SrHgPb [P63mc], (11-20) surface, 5.0 Å thick film | HSE (remark: doubtful: it includes the strain energy of another functional's geometry) | surface energy σ: 0.62 J m⁻²
Ir2Pt [Cmcm] | DFT-LDA (remark: doubtful: it includes the strain energy of another functional's geometry) | formation energy from the elements: 0.07 eV/atom
BaVSnF6 [P1], neutral F vacancy (site 5 of 6), calculated in a cell of 27 atoms | DSH (remark: doubtful: the run may have ended in a false, metastable or unconverged electronic or spin state) | calculated max. energy gap near E_F: 1.656 eV | calculated E_gap (HOMO-LUMO): 1.656 eV | total spin moment per cell: 10 μB | maximum site-projected spin moment: 2.359 μB
Ta2Mo2SSe7 [Pm] | rVV10 | electronic DOS in a window of about ±0.4 eV centered on the Fermi energy: 0.570 states/eV per atom
Ba4PBr5 [Immm] | optB88-vdW | m_e*: 0.49 m0
CdZn5Se4S2 [P31m] | GGA-PBEsol | Debye characteristic temperature from elastic data: 270.6 K
Ba2Sr7 [P-31m], neutral Ba on the Sr site (next to 6 Ba and 6 Sr), Ba-rich limit, 27-atom supercell | HSE (remark: doubtful: it includes the strain energy of another functional's geometry) | defect formation enthalpy ΔH_f: 0.07 eV
Hf3Si2 [P4/mbm], Nb substituting for Si, 1 in 12 | r²SCAN | lattice parameter a: 7.082 Å | lattice constant c: 3.635 Å | avg. dopant–NN distance (9 neighbors): 2.813 Å | ΔV_atom/V_atom: 1.635 %
RuCu5 [C2/m] | GGA-PBEsol | cell volume per atom: 11.8 Å^3/atom
RbKZnGe [Amm2], neutral K self-interstitial, calculated in a cell of 32 atoms | GGA-PBEsol (remark: doubtful) | total spin moment per cell: 0.059 μB | maximum site-projected spin moment: 0.007 μB
Ag2Al [C2/c], (001) surface, 9.2 Å thick film | PET-OMAD-S (machine-learned potential) | surface energy σ: 0.93 J m⁻²
Co3NiAl3 [R3m] | r²SCAN (remark: doubtful) | formation energy from the elements: -0.04 eV/atom